Computed values

| Compound | Space group | System | experimental value | Functional | E_form [eV/atom] |
|---|---|---|---|---|---|
| inverse perovskite Sr3GeO | Pnma, no. 62 | - | - | hybrid DFT (HSE06) | -1.5 |
| zinc gallium oxide (ZnGa2O4) | Imma, no. 74 | - | - | r²SCAN+U | -2.0 |
| BiSbS3 | Pnma | - | - | r²SCAN+rVV10 | -0.4 |
| Ta3Al | Cmcm | - | Ta3Al (phase not stated): formation enthalpy -37.2 kJ/mol (298 K, Knudsen effusion mass spectrometry) | DFT (r2SCAN) | -0.2 |
| Au2Nd4O9 | Pbcn, no. 60 | spin-paired calculation | - | DFT (r2SCAN) | -2.6 |
| SnHgAg2TeS3 | Cm, no. 8 | - | - | r²SCAN+rVV10 | -0.2 |
| GaMg3N | Pm-3m, no. 221 | - | - | DFT (r2SCAN) | -0.5 |
| NaNb2O4 | Imm2 | - | - | DFT (r2SCAN) | -2.5 |
| ZnAlPS | Pmm2 | - | - | r²SCAN+rVV10 | -0.8 |
| K3Nb3O12B2 | P31m, no. 157 | - | - | DFT (r2SCAN) | -2.7 |
| hexagonal lanthanum sesquioxide | - | - | formation enthalpy -1793.7 kJ/mol (A-type hexagonal) | DFT (r2SCAN) | -3.7 |
| TiHf2O6 | P42/mnm, no. 136 | - | - | DFT (r2SCAN) | -3.6 |
| SnPd2As | P21/c, no. 14 | - | - | DFT (r2SCAN) | -0.4 |
| MgZn2Se3 | Cc | - | - | HSEsol | -1.0 |
| SbTe | P-3m1, no. 164 | - | - | r²SCAN+rVV10 | -0.1 |
| VAlSe2O8 | P21/c, no. 14 | - | - | r²SCAN+U+rVV10 | -1.8 |